DFT results

Al$_6$NiCu$_3$Co$_2$ (Pm); vdW-DF-C09 (remark: doubtful: it includes the strain energy of another functional's geometry); energy of mixing from Co5NiAl6 and Cu5NiAl6 in the P2/m structure: -27.34 meV/atom